SiGe5N8 (Pm, monoclinic) by r²SCAN -> electron band mass 0.29 mₑ
Zn2SSe (P3m1), -3.6% biaxial strain in the (0001) plane, other dimensions held by r²SCAN -> electron band mass 0.17 mₑ
InZnScC2 (P-4m2, tetragonal) by GGA-PBE (remark: doubtful: the gap is so narrow that the bands may be inverted) -> electron band mass 0.09 mₑ
Ba3ZrTi2O9 (Pmm2), +1% uniaxial strain along [001] by GGA-PBEsol -> electron band mass 0.71 mₑ
Zn2SeTe (P3m1, trigonal) by GGA-PBEsol -> electron band mass 0.10 mₑ
CaCl2-type CaBr2 by r²SCAN -> electron band mass 0.79 mₑ
PtSe2, nanosheet, +1% uniaxial strain in its plane, at right angles to a shortest lattice vector by LDA (VWN) (remark: doubtful) -> electron band mass 0.28 mₑ
SnSi4Ge5 (I-4, tetragonal) by DFT-LDA (remark: doubtful) -> electron band mass 0.26 mₑ
MoSeTe (P-3m1), -1.2% biaxial strain in the (0001) plane by rev-vdW-DF2 -> electron band mass 0.53 mₑ
WMoS3Se (P3m1) by r2SCAN+D3(BJ)-ATM -> electron band mass 0.59 mₑ
SnGeHf2O8 (Cmm2, orthorhombic), at 8 GPa by GGA-PBE -> electron band mass 0.44 mₑ
AlLaO3 (Imma, orthorhombic), -1% biaxial strain in the (001) plane by GGA-PBEsol -> electron band mass 0.62 mₑ
YIn4N5 (I4/m) by GGA-PBE -> electron band mass 0.09 mₑ
NaCl-type CaSe by GGA-PBE -> electron band mass 0.40 mₑ
ZrO2 (Pca21), -3% biaxial strain in the (001) plane by r2SCAN+rVV10 -> electron band mass 1.09 mₑ
HfZr2TiO8 (Pm), +3% biaxial strain in the (001) plane, other dimensions held by GGA-PBEsol -> electron band mass 1.27 mₑ